Calculated properties

According to r2SCAN+rVV10, the reaction O-SiMe2Cl* + H2O → O-SiMe2(OH)* + HCl (co-reactant's ligand exchange; following O-H* + SiMe2Cl2 → O-SiMe2Cl* + HCl; the grafted Si is bonded to one O of the surface) on (101) surface of α-cristobalite SiO2 with 4.9 Q³ silanols per nm² (in-plane supercell area of 1.63 nm²) has an ε_HOMO of the starting slab relative to the vacuum level of -7.80 eV, a lowest unoccupied energy level of the starting slab with respect to vacuum of -1.27 eV and an outward dipole change Δμ per cell (TS − initial surface) of -0.32 e Å.